cubic Hf3Ni [Pm-3n]; r2SCAN meta-GGA; reflectance (450 nm): 62 %; reflectance (550 nm): 63 %; reflectance (633 nm): 66 %; reflectance (650 nm): 66 %